Simulation summary

Within HSE06 hybrid DFT, the Ti(Ga)–Hᵢ pair in beta-Ga₂O₃ (#12) (charge +1, spin 1/2, on the Ga site with 6 O at a mean 2.00 Å, about C1 symmetry, nucleus: Ti with 6 O at 1.95 to 2.21 Å, part of the defect and with the most spin) (remark: transition-metal guests' couplings missed their lab check; much of the isotropic part may be the PAW potential's error; the orbital term is left out, and may be large) is found to have a ⁴⁷Ti isotropic hyperfine coupling constant of 45.0 MHz.
Within r²SCAN+rVV10//rev-vdW-DF2, Rh(Me-amd)(CO)2 adsorbed on Rh(111) precovered with 5.7 NH per nm² (1.57 nm² cell, Me-amd: N,N'-dimethylacetamidinate) (remark: the same calculation in rev-vdW-DF2 missed its lab check on clean surfaces; the slab's lower magnetic state isn't used) is found to have an adsorption energy E_ads (negative = bound) of -2.86 eV.
Within LC-ωPBE-D3(BJ)/SMD//B3LYP-D4, the aqueous cleavage of the Si-N bond of Si(NH2)3-NH2 (a cluster model of silicon nitride) by HF (2 further explicit waters, etchant at 1 mol/L, associative path) (remark: this method missed its lab check; the change with temperature is unreliable; ωB97M-V's Si-N barriers are far below those from measured etch rates) is found to have a log10(k_Eyring/s⁻¹) per bond at 80 °C with 1 mol/L etchant of 10.0.
Be at the Cu/TiN coincidence phase boundary with (111) planes facing each other and N-terminated TiN (one solute atom per 0.66 nm², matched at 4:3 surface cells, rotated by 30°, TiN strained by -2.4% and -2.4%) was studied in RPBE (remark: not checked against measurements; an idealized interface, with no sites tried inside the TiN), where its energy change on moving the solute from a substitutional site in bulk Cu to the most stable segregation site equals -1.05 eV.
Within DD-PBE0 on HSE06 geometries, the Si(N)–Ti(Si) pair in beta-Si₃N₄ (#176) (charge +2, spin 3/2, on the N site with 3 Si at a mean 1.74 Å, about Cs symmetry, nucleus: Ti with 5 N at 2.34 to 2.75 Å and 3 Si at 2.56 to 2.66 Å, part of the defect and with the most spin) (remark: the ground state is unsure) is found to have a N↑ − N↓ in the atom's Voronoi cell of 2.158 electrons.
Within PBEsol ΔSCF on r²SCAN+rVV10 geometries, a C atom (bonded to H and 2 C) of intact adsorbed hexafluoroacetylacetone (enol) on fluorinated m-HfO₂(001) with 7.6 bridging F/nm² (coverage 0.95 per nm²) (remark: its lab check passed, but had no case like this; one of several forms of this termination; the surface is metastable, as it has a lower form; at best metastable, as a reacted form is lower) is found to have a binding energy Eb of the carbon 1s level with respect to the vacuum level of the surface without adsorbates (calibrated to one measured line) of 290.07 eV.
Within r2SCAN meta-GGA, Mn substituting for Co at the coincidence interface of Si-terminated CoSi2(111) with Ta-terminated WC-type TaN(0001) (substituting for Co 1.8 Å from the interface plane, one solute atom per 0.86 nm², matched at 7:12 surface cells, rotated by 10.9°, TaN strained by -2.2% and -2.2%) (remark: not checked against measurements; an idealized interface, with no sites tried inside the TaN) is found to have an impurity segregation energy with respect to a substitutional lattice site in bulk CoSi₂ (negative if bound) of -0.63 eV.
A Si atom (in C6H15O3Si; bonded to 3 O, and to F of the surface) of reacted Si(OEt)4 (split into C6H15FO3Si (with F from the slab, with no bond to the surface) and C2H5O (on Si)) on silicon (100) surface in the 2×1 reconstruction with one fluorine atom bonded to each dimer atom (coverage 0.85 per nm²) was studied in r²SCAN on r²SCAN+rVV10 geometries (remark: other products may be lower), where its ground-state q_Bader(Si) equals 3.22 e, its q_Bader(Si) with the core hole (hole charge included) equals 3.47 e and its Bader electrons gained by the adsorbate upon core-hole creation (overestimates the charge transfer) equals 0.19.
Within PW6B95-D3(BJ)//ωB97X-D3(BJ), the gas-phase ligand exchange ZrF4 + Al(N(CH3)2)3 → Zr(N(CH3)2)F3 + Al(N(CH3)2)2F (remark: not checked against measurements) is found to have an enthalpy change of the reaction at 298 K of -5.1 kJ/mol.
Si–O bond cleavage in Si(GeH₃)₃-OH (a cluster model of SiGe) by HF together with H₃O⁺ in aqueous solution (3 further explicit waters, etchant at 1 mol/L, its parts already together, associative path) was studied in LC-ωPBE-D3(BJ)/SMD//B3LYP-D4 (remark: this method missed its lab check; the change with temperature is unreliable; rough, as its top isn't a saddle), where its log10 k (Eyring, per bond, k in s⁻¹, 80 °C, 1 M preassociated etchant) equals 4.9.
Within r²SCAN with semicore states, an O atom (bonded to 2 In and 2 Ga at 1.85 to 2.20 Å) in amorphous In-Ga-Zn oxide (In:Ga:Zn = 1:4:1) (defect-free, quenched sample 6) (remark: such values missed their lab check; a learned potential made the glass) is found to have an oxygen-17 quadrupolar coupling C_Q of 3.70 MHz.
Within rev-vdW-DF2, an interstitial N atom beneath the ScSi(010) surface with Sc termination (axes c < a < b, the most weakly bound atom of an adsorbed layer of 10.3 N atoms/nm² (6 per cell), with the others left on the surface, most stable site up to 2.15 Å deep) is found to have a lowest of the three vibrational frequencies of N (host atoms fixed) of 335 cm-1, an intermediate frequency among the three frozen-host vibrational modes of the nitrogen atom of 465 cm-1 and a frozen-host frequency of the hardest of the three vibrational modes of the nitrogen atom of 723 cm-1.
Within DD-r²SCAN, the Al(La)–N(O) pair in A-La₂O₃ (in its lowest form at each charge) (remark: not checked against measurements) is found to have a relaxation volume ΔV_rel of the +2 charge state, Fermi energy at the valence band edge of -0.8 Å3 and a ΔV_rel (q = +2, EF = EC) of 0.2 Å3.
fluorinated anatase TiO2(101), with 5.2 terminal F and 5.2 bridging F per nm², after adsorbing 0.9 HF per nm² (1.16 nm² cell) was studied in r²SCAN+rVV10 (remark: from a provisional projection), where its F-H ICOHP (avg.), added F attached to 1 H equals -9.40 eV and its mean fluorine–hydrogen bond order (ICOBI) for added fluorine bound to 1 H equals 0.70.
the elementary step CH₃OH* → CH₃O* + H* on Cl-covered Mo(110) with 5.3 preadsorbed Cl atoms per nm² (1.12 nm² cell) was studied in harmonic transition-state theory on RPBE//rev-vdW-DF2 (remark: the layer rearranges into a higher form than its reference, and a lower one may exist; any barrier to entering the layer is left out), where its log10 of the reactive sticking probability at 300 °C, assuming no blocking by the layer equals -9.1.
Within HISS, a regular Si-Si bond with added 2 H near the interface of SiO2 on relaxed Si0.25Ge0.75(001) (0.7 Å into the Si0.25Ge0.75 from interface 2) (remark: one site in one model; shallow levels aren't counted) is found to have a stable charge state across the Si₀.₂₅Ge₀.₇₅ band gap of 0.00 e.